Calculations on Pb₂HfSnO₆ in P4mm, no. 99 with WC yield a calculated smallest direct gap of 2.570 eV.

Calculations on ScCu₂GaO₄ in P312, no. 149 with HSE06 hybrid DFT yield a calculated smallest direct gap of 3.080 eV.

Calculations on CdAs in Pbca, no. 61 (-0.8% (001) biaxial strain) with PBE+D3 yield a calculated smallest direct gap of 0.471 eV.

Calculations on Ge₂Si₃ in R3m, no. 160 with DFT (PBE) yield a calculated smallest direct gap of 0.780 eV.

As measured, CuGaSe2 (chalcopyrite, I-42d) at ambient pressure has a band gap of 1.67 eV (direct). Calculations on chalcopyrite copper gallium selenide (P = 2 GPa) with HSE06 hybrid DFT yield a calculated smallest direct gap of 1.279 eV.

With PW91, we obtain for In₆WO₁₂ in R3̄, no. 148 (+1% [11̄00] uniaxial strain, lateral dimensions fixed) a calculated smallest direct gap of 2.073 eV.

Calculations on InAlPAs in Pmm2 (-1.5% biaxial strain in the (001) plane) with HSE06@PBE yield a calculated smallest direct gap of 1.854 eV.

With DFT (PBE), we obtain for Zn₂SnSiO₆ in R3, no. 146 (+3% biaxial (0001) strain at constant perpendicular cell length) a calculated smallest direct gap of 1.792 eV.

Calculations on SnSc₂Te₄ in R3̄m, no. 166 with r2SCAN+rVV10 yield a calculated smallest direct gap of 0.820 eV.

Calculations on CdSnSi₂O₇ in C2, no. 5 (-0.75% (001) biaxial strain) with PBE0@PBE yield a calculated smallest direct gap of 5.384 eV.

With vdW-DF-C09, we obtain for WMoSSe₃ in P3m1, no. 156 a calculated smallest direct gap of 1.324 eV.

With DFT (PBE), we obtain for Zn2InAl3O8 in Cm (+2% uniaxial strain along [100], other dimensions held) a calculated smallest direct gap of 1.979 eV.

As measured, BaTiO3 (P4mm) has a smallest direct gap of 3.05 eV (298 K, optical absorption). With HSEsol, we obtain for tetragonal BTO in P4mm, no. 99 a calculated smallest direct gap of 3.646 eV.

Calculations on orthorhombic calcium bromide with GW (G0W0 from PBE) yield a calculated smallest direct gap of 6.838 eV.

Calculations on a freestanding sheet of platinum ditelluride (biaxially strained in plane by +2%) with DFT (PBE) yield a calculated smallest direct gap of 0.910 eV.

With r2SCAN meta-GGA, we obtain for Mg6S4SeTe in P3m1 a calculated smallest direct gap of 1.866 eV.